DFT results

Compound; Space group; System; Theory; Remark; Result
Sc2RuIrZn2; Pm; -; r²SCAN; -; D(E) averaged from about 0.4 eV below to about 0.4 eV above E_F 0.437 states/eV per atom
Ge2PtZr6; P31m; neutral zirconium-site vacancy (VZr) (4-fold site), 27-atom cell; rev-vdW-DF2; -; D(E) averaged from about 0.4 eV below to about 0.4 eV above E_F 0.952 states/eV per atom
Ir3Mg; I4/mmm; -; r²SCAN; -; D(E) averaged from about 0.4 eV below to about 0.4 eV above E_F 0.633 states/eV per atom
Co4NbRh; F-43m; iron substitutional on cobalt (FeCo), 1 in 16; LDA; -; "D(E) averaged from about 0.4 eV below to about 0.4 eV above E_F 1.436 states/eV per atom; spin polarisation near the Fermi level -45.24 %; total magnetization of the cell 21.71 μ_B; maximum local spin moment 2.134 μ_B"
As2HfLa2O2Ru; P-4m2; -; PBEsol; -; D(E) averaged from about 0.4 eV below to about 0.4 eV above E_F 0.270 states/eV per atom
Bi3Pd3Sb; R-3; gold substitutional on bismuth (AuBi), 1 in 12; vdW-DF-C09; -; D(E) averaged from about 0.4 eV below to about 0.4 eV above E_F 0.455 states/eV per atom
AuNiPd2; P4/mmm; silver substitutional on gold (AgAu), 25% Ag; HSE06; -; "D(E) averaged from about 0.4 eV below to about 0.4 eV above E_F 0.316 states/eV per atom; spin polarisation near the Fermi level -39.29 %; total magnetization of the cell 6.973 μ_B; maximum local spin moment 1.466 μ_B"
BiPd9Sn2; P4/mmm; zinc substitutional on tin (ZnSn), 1 in 4; PBEsol; doubtful: the average over energy may be far from the value at the Fermi level itself, and can even change the other way; D(E) averaged from about 0.4 eV below to about 0.4 eV above E_F 0.453 states/eV per atom
Mg2CoSn; P63/mmc; In substituting for Sn, 1 in 8; HSE06; -; D(E) averaged from about 0.4 eV below to about 0.4 eV above E_F 0.478 states/eV per atom
Mg2Rh2Zn; P4/mbm; neutral interstitial magnesium (Mg_i), 40-atom cell; HSE06; -; D(E) averaged from about 0.4 eV below to about 0.4 eV above E_F 0.210 states/eV per atom
Pt6SbZn; Fm-3m; -; PBEsol; -; D(E) averaged from about 0.4 eV below to about 0.4 eV above E_F 0.548 states/eV per atom
In2Pd5Sc; I4/mmm; neutral antisite scandium on the indium sublattice (ScIn), 32-atom cell; r²SCAN; -; D(E) averaged from about 0.4 eV below to about 0.4 eV above E_F 0.312 states/eV per atom